Simulation summary

## hydroxylated monoclinic ZrO2(-111), with 4.5 bridging OH per nm², surface Zr atom (bonded to 6 O, and to N of the adsorbate; 1.2 Å below the adsorbate-free surface's top heavy atom) beside the adsorbed product of the step O-Zr(C5H5)(NMe2)2* + O3 → O-Zr(C5H5)(NMe2)(NMeCH2-OOOH)* (earlier: ZrCp(NMe2)3 binds at O-H and loses NMe2 as HNMe2), coverage 0.75 per nm²
PBEsol ΔSCF on r2SCAN+rVV10 geometries results
remark: its lab check passed, but had no case like this; the product may have lower forms; less sure for a transition metal in a compound
Zr 3d5/2 core-level shift with respect to the substrate line: 0.18 eV